Computed values

r2SCAN meta-GGA predicts that a substitutional N impurity next to a substitutional Ga impurity (NSi–GaSi) in diamond cubic Si (space group Fd$\bar{3}$m) (most favourable atomic arrangement for each defect charge) has a minimum principal component of the elastic dipole tensor for q = 0 (positive = expansive) of -13.2 eV, an intermediate eigenvalue of the elastic dipole tensor in charge state 0 (positive for lattice expansion) of -13.2 eV and a highest principal component of the elastic dipole tensor, P$_{max}$ (charge state 0, positive for expansion of the host) of -6.0 eV.
r2SCAN meta-GGA gives Tc on Si's site in α-quartz SiO2 (space group P3221) (in its lowest form at each charge) (remark: the spin is unsure; the supercell may bias an open shell's anisotropy; not checked against measurements) a minimum principal component of the elastic dipole tensor for q = 0 (positive = expansive) of 1.4 eV, an intermediate eigenvalue of the elastic dipole tensor in charge state 0 (positive for lattice expansion) of 1.8 eV and a highest principal component of the elastic dipole tensor, P$_{max}$ (charge state 0, positive for expansion of the host) of 5.8 eV.
r2SCAN meta-GGA gives Zn substituting for Al (ZnAl) in sapphire (Al$_{2}$O$_{3}$) (most favourable atomic arrangement for each defect charge) (remark: not checked against measurements) a lowest principal value of the defect elastic dipole, q = -1, Fermi energy at the valence-band maximum (expansion positive) of 2.3 eV, a middle eigenvalue of the elastic dipole tensor, charge state -1, E$_{F}$ at the valence band maximum (positive for lattice expansion) of 12.5 eV and an elastic dipole tensor, max. principal value (q = -1, E$_{F}$ at VBM, > 0 for expansion) of 12.5 eV.
r2SCAN meta-GGA gives Cl on O's site next to a vacancy of Zr in monoclinic ZrO2 (space group P21/c) (in its lowest form at each charge) (remark: not checked against measurements) a lowest principal value of the defect elastic dipole, q = -1, Fermi energy at the valence-band maximum (expansion positive) of -2.4 eV, a middle eigenvalue of the elastic dipole tensor, charge state -1, E$_{F}$ at the valence band maximum (positive for lattice expansion) of 3.2 eV and an elastic dipole tensor, max. principal value (q = -1, E$_{F}$ at VBM, > 0 for expansion) of 7.0 eV.